Simulation summary

* InGaZnO$_{4}$ quenched into the amorphous state at 3 K ps⁻¹, O atom (bonded to 1 In and 2 Ga; 3.63 Å from the defect) at interstitial H (charge -1; as H on metal; nearest metals Zn at 1.6 Å, Zn at 1.8 Å, Ga at 2.8 Å, Ga at 3.0 Å and In at 3.1 Å): HSE06 on r2SCAN geometries (remark: such values missed their lab check; a learned potential made the glass; usually not the lowest form at this charge) quadrupole coupling C_Q of ¹⁷O 5.62 MHz